AgCu2SbTe4 (space group I-42m); r²SCAN+rVV10; Ag 4d PDOS at EF (states/eV/Ag atom): 0.036; Cu 3d PDOS at EF (states/eV/Cu atom): 0.082; Sb 5s PDOS at EF (states/eV/Sb atom): 0.055; Sb 5p PDOS at EF (states/eV/Sb atom): 0.021; Te 5s PDOS at EF (states/eV/Te atom): 0.004; Te 5p PDOS at EF (states/eV/Te atom): 0.16
cubic Laves phase LuIr2; r2SCAN; CIE 1976 lightness: 85; a*: 0.00; CIELAB b*: 0.00; C*ab: 1
TiTaSn (space group No. 139); r2SCAN; CIE 1976 lightness: 74; a*: 1; CIELAB b*: 4; C*ab: 4
ordered Rb1.5Na0.5ThTe3 (space group No. 12); r²SCAN+rVV10; nearest-neighbour bond length d(Th–Te): 2.97 angstrom; nearest-neighbour bond length d(Na–Te): 3.26 angstrom; nearest-neighbour bond length d(Rb–Te): 3.58 angstrom
In3ThI7 (space group No. 8); r²SCAN+rVV10; mean Bader basin volume V_Bader of In: 32.8 Å3; mean Bader basin volume V_Bader of Th: 23.3 Å3; mean Bader basin volume V_Bader of I: 48.6 Å3
LaCeO2S (space group No. 156); r2SCAN; electron effective mass m*: 3.00 m_e
HfAu2 (space group No. 139); r2SCAN; Bader partial charge averaged over Hf sites: 1.85 e; Bader partial charge averaged over Au sites: -0.92 e
Sr3La4O9 (space group No. 146); r2SCAN; enthalpy of formation: -3.31 eV atom⁻¹
Y3Ni4In2 (space group No. 12); r2SCAN; imaginary part of the interband dielectric function at 3 eV: 11; imaginary part of the interband dielectric function at 5 eV: 6.7
TbCd2 (space group No. 191); r2SCAN; reflectivity at 450 nm: 42 %; reflectivity at 550 nm: 46 %; reflectivity at 633 nm: 57 %; reflectivity at 650 nm: 59 %
Mg2Pt (space group Pnma); r2SCAN; density of states at the Fermi level with spin-orbit coupling: 0.31 per eV per atom; cohesive energy with SOC: 3.54 eV atom⁻¹
CeYZn2As2O2 (space group No. 99); r2SCAN; Ce magnetic moment: 0.89 Bohr magnetons
(NH4)2CrF6 (space group P-3m1); r²SCAN+U+rVV10; Cr magnetic moment: 1.63 Bohr magnetons
KHg2AlBr4 (space group P1); r²SCAN+rVV10; nearest-neighbour bond length d(Al–Br): 2.30 angstrom; distance between nearest mercury atoms: 3.24 angstrom; nearest-neighbour bond length d(K–Br): 3.28 angstrom
Sc6RuGe2 (space group No. 189); r2SCAN; Sc 3d orbital occupancy per atom: 1.8; scandium 3d band centre (filled states only, Fermi level at zero): -1.74 eV; Ru 4d orbital occupancy per atom: 7.5; ruthenium 4d band centre (filled states only, Fermi level at zero): -2.43 eV; Ge 4s orbital occupancy per atom: 1.5; germanium 4s band centre (filled states only, Fermi level at zero): -8.69 eV
Ca2NiRhSn4 (space group No. 38); r2SCAN; density of states at the Fermi level with spin-orbit coupling: 0.38 per eV per atom
FeSnF6 (space group C2/m); HSE06; calculated smallest direct band-gap energy Eg,dir: 2.53 eV; bandgap calculated with spin–orbit coupling (SOC): 2.47 eV
V6WGe (space group No. 38); r2SCAN; V 3d orbital occupancy per atom: 4.0; vanadium 3d band centre (filled states only, Fermi level at zero): -1.44 eV; W 5d orbital occupancy per atom: 5.1; tungsten 5d band centre (filled states only, Fermi level at zero): -2.29 eV; Ge 4s orbital occupancy per atom: 1.4; germanium 4s band centre (filled states only, Fermi level at zero): -9.65 eV
AgTeF5 (space group No. 62); r²SCAN+rVV10 shifted to the HSE06 gap; refractive index n along [100] at λ = 589 nm: 1.67; n (E ∥ b, λ = 589 nm): 1.72; refractive index along the c axis at 589 nm: 1.66
Ca6Te5Se (space group C2/m); r²SCAN+rVV10; n-type DOS effective mass: 0.96 m_e; Nc at room temperature: 2.4e+19 cm⁻³; energy of the next conduction band above the lowest one: 0.55 eV; valence-band hole effective mass: 0.62 m_e; hole DOS effective mass: 0.95 m_e; valence band effective density of states Nv at room temperature: 2.3e+19 cm⁻³
CaNi2Sn (space group P63/mmc); r2SCAN; incompressibility: 68 GPa
CsH2SI (space group No. 51); r²SCAN+rVV10; volume: 32.7 Å³ per atom
Ba2AlSiP (space group P21/m); r²SCAN+rVV10 shifted to the HSE06 gap; refractive index extrapolated to infinite wavelength: 3.55; electronic dielectric constant: 12.6; index of refraction at 589 nm: 3.50; Δn (long-wavelength limit): 0.781; 589 nm birefringence: 0.815; lowest photon energy with direct absorption coefficient α_dir ≥ 1 μm⁻¹: 0.90 eV
Y8NiTe4Se3 (space group No. 166); HSE06; calculated Eg: 0.00 eV
Mg8Pt2Ag (space group Imm2); r2SCAN; DOS at the Fermi level: 0.35 per eV per atom
K3MoO3(PO4) (space group C2/m); r2SCAN; K 3p orbital occupancy per atom: 6.0; occupied K 3p band center relative to the valence band maximum: -11.48 eV; Mo 4d orbital occupancy per atom: 3.4; occupied Mo 4d band center relative to the valence band maximum: -3.85 eV; P 3p orbital occupancy per atom: 1.1; occupied P 3p band center relative to the valence band maximum: -4.66 eV
Pd3Pt2Bi2 (space group No. 12); r2SCAN; width of the hyperbolic frequency range: 0.00 eV; ⟨ε2^inter⟩ (800–2500 nm): 46
CsAgPb2Cl7 (space group No. 119); r²SCAN+rVV10; principal EFG component Vzz at the Cs site: -0.61 ×10²¹ V/m²; EFG asymmetry parameter η at the Cs site: 0.00; unsigned quadrupole coupling constant (QCC) of Cs: 0.051 MHz; highest Cs NQR frequency: 0.011 MHz; principal EFG component Vzz at the Ag site: -3.47 ×10²¹ V/m²; EFG asymmetry parameter η at the Ag site: 0.00
SrPtCu2 (space group R3m); r2SCAN; mean Bader basin volume V_Bader of Sr: 20.6 Å3; mean Bader basin volume V_Bader of Pt: 27.2 Å3; mean Bader basin volume V_Bader of Cu: 17.6 Å3
Pa2ClF8 (space group No. 12); HSE06; size of the largest magnetic moment inside any protactinium atomic sphere: 0.38 Bohr magnetons
ZnV4(PO4)6 (space group No. 2); r²SCAN+U; O 2p orbital occupancy per atom: 5.0; occupied O 2p band center relative to the valence band maximum: -3.86 eV
Sn3AsTeSe (space group No. 11); r²SCAN+rVV10; CIE 1976 lightness: 82; a*: -3; CIELAB b*: -2; C*ab: 3